First-principles data

Al8As7Sb (space group F-43m), substitutional iron impurity at the aluminum site (FeAl), site 16e of an ordered alloy, neighbours 3×As and 1×Sb, ⟨d⟩ = 2.49 Å
functional: hybrid DFT (HSE06)
nearest-neighbour distance dNN of Fe (neighbour: As), charge 0: 2.45 angstrom
Fe off-site displacement, q = 0: 0.11 angstrom
nearest-neighbour distance dNN of Fe (neighbour: As), charge -1: 2.46 angstrom
Fe off-site displacement, q = -1: 0.11 angstrom